DFT results

With DFT (PBEsol), we obtain for InSc3N4 (R-3m, #166) (at a pressure of 5 GPa) a change in volume of -2.288 %.
Calculations on Zr3VCN3 (Amm2) with DFT (PBEsol) (remark: doubtful: it includes the strain energy of another functional's geometry) yield an energy of formation of -1.48 eV/atom.